Calculated properties

Y2Sc4C3S3 (C2/c, no. 15) was studied in r2SCAN, where its hole mass (normal to the ab plane) equals 0.41 m_e, its hole mass (along a) equals 0.46 m_e and its hole mass (along b) equals 0.46 m_e.
Within r2SCAN, Zr2B3 (Cmcm, no. 63) is found to have an elastic constant (C44) of 208 GPa, an elastic constant (C55) of 187 GPa and an elastic constant (C66) of 203 GPa.
CsNp2O7 (P2/m, no. 10) was studied in HSE06, where its sizes of the largest moments within atomic spheres (Np) equals 0.85 μB.
Within HSE06+SOC, rock-salt lead(II) selenide is found to have a mean electron mass of 0.07 electron masses. In the lab, it shows an electron mass of 0.3 m_e (average weighted mass).
La2Rh3AlSi4 (P-4m2) was studied in r2SCAN, where its absorption of a small sphere in water (400 to 700 nm) equals 19 μm²/μm³ and its absorption of a small sphere in water (700 to 1350 nm) equals 6.6 μm²/μm³.
MgWTe3O12 (P2, no. 3) was studied in r²SCAN+SOC, where its valence spin splitting equals 12 meV, its conduction spin splitting equals 12 meV and its conduction spin splitting coefficient α equals 0.19 eV Å.
Within r2SCAN, NaAuSn (Pnma, no. 62) is found to have an interband ε2 (3 eV) of 9.2 and an interband ε2 (5 eV) of 3.8.
Within r2SCAN, ZrTaP (Pnma, no. 62) is found to have a resistivity times mean free path along worst axis of 23.2 ×10⁻¹⁶ Ω m².
CsTaCl2F4 (P4_2/mcm, no. 132) was studied in r2SCAN, where its electron density of states mass equals 17 m_e, its effective density of conduction states at 300 K equals 1.7e+21 per cm³, its distance to the next conduction band equals 0.00 eV, its hole mass equals 8.4 m_e, its hole density of states mass equals 19 m_e and its effective density of valence states at 300 K equals 2e+21 per cm³.
ScHfC (Pmmn, no. 59) was studied in r2SCAN, where its colour CIELAB (L*) equals 71, its colour CIELAB (a*) equals 0.00, its colour CIELAB (b*) equals 11 and its colour CIELAB (C*) equals 11.
Ba2ZnGa3Sn4 (P-4m2, no. 115) was studied in r2SCAN, where its mean Bader basin volume (Ba) equals 28.3 Å³, its mean Bader basin volume (Zn) equals 20.6 Å³, its mean Bader basin volume (Ga) equals 22.6 Å³ and its mean Bader basin volume (Sn) equals 30.9 Å³.
Within HSE06, RbH3 (R3m) is found to have a calculated least direct gap of 4.52 eV and a calculated band gap with spin-orbit coupling of 4.37 eV.